Calculations on a Zn atom (bonded to 4 O; 2.79 Å from the defect) at interstitial H (charge +1; as a hydroxyl; nearest metals Zn at 2.5 Å, In at 2.7 Å, Zn at 2.8 Å, Ga at 3.0 Å and Zn at 3.0 Å) in amorphous In-Ga-Zn oxide (In:Ga:Zn = 1:3:2) with DFT (r2SCAN) (remark: such values missed their lab check; a learned potential made the glass) yield a quadrupole coupling C_Q of ⁶⁷Zn of -22.1 MHz and a field-gradient asymmetry η of 0.72.

Calculations on an In atom (neighbours O at 2.08, 2.12, 2.23, 2.26, 2.27 and 2.31 Å; nearest metal In at 3.21 Å; 5.44 Å from the defect) at an O vacancy (charge +1; the missing O was bonded to 3 In and 1 Ga; nearest metals In at 2.1 Å, In at 2.1 Å, Ga at 2.4 Å, In at 2.6 Å and In at 3.6 Å) in amorphous In-Ga oxide (In:Ga = 3:1) with DFT (r2SCAN) (remark: a learned potential made the glass; it may ionize in a larger cell; this form is never the stable one in HSE06) yield a net s spin on the atom (in its PAW sphere) of 0.003 electrons, a net p spin on the atom (in its PAW sphere) of 0.001 electrons and a net d spin on the atom (in its PAW sphere) of 0.000 electrons.